LaNi2P2 (I4/mmm), (100) surface, 6.0 Å film; DFT-LDA; surface energy γ 1.68 J m-2
HfNbC2 (P4/mmm), neutral C vacancy (next to 4 Hf and 2 Nb), 32-atom cell; DFT (PBEsol); D(E) averaged from about 0.4 eV below to about 0.4 eV above EF 0.283 states/eV per atom